## ordered Si0.5Sn0.5 in P63mc
GGA-PBEsol results
volume: 26.9 Å³ per atom

## YPd2Sb2 in P4/nmm
PET-MAD-S 1.6 (machine-learned potential) results
volume: 22.1 Å³ per atom